Calculated properties

r2SCAN predicts that Zr_Nb in cubic SnNb3 (1/24 substitution) (remark: doubtful: the cells may differ in a second way, such as a distortion that only some of them made, so their differences needn't come from the stated change) has a density of states within about 0.4 eV of the Fermi level of 1.104 states/eV per atom.

LDA gives an ultrathin sheet of TiZrSe2Te2 (space group P2/m) (2L) a density of states within about 0.2 eV of the Fermi level of 0.293 states/eV per atom.

r2SCAN gives TiHfMg2P3N (space group C2/m) a density of states within about 0.4 eV of the Fermi level of 0.153 states/eV per atom.

LDA predicts that Sb substituting for Ag in delafossite AgInO2 (space group R-3m) (1 in 7) (remark: doubtful: it includes the strain energy of another functional's geometry) has a substitution energy of 0.2 eV.

r2SCAN gives the (110) surface of Ba2FeBiO6 (space group Fm-3m) (5.8 Å film) (remark: not the ground state) a mean distance to the nearest neighbour of 1.997 Å, a distance between the film's outermost nuclei of 5.317 Å and a shortest distance between two atoms of 1.651 Å.

HSE06 predicts that P_Se (site 2 of 2) in MgCa2Se3 (space group Immm) (1/15 substitution) has a theoretical widest gap near the Fermi level of 2.878 eV and a theoretical gap between filled and empty levels of 0.000 eV.

PBEsol+SOC predicts that GaInCo6Sc4 (space group P-3m1) (remark: doubtful) has a density of states within about 0.4 eV of the Fermi level of 1.168 states/eV per atom and a largest spin moment on one atom of 0.312 μB.

HSE06 predicts that Pb substituting for Au in Rb2AgAuH6 (space group I4/mmm) (1 in 4) (remark: doubtful) has a theoretical widest gap near the Fermi level of 0.570 eV.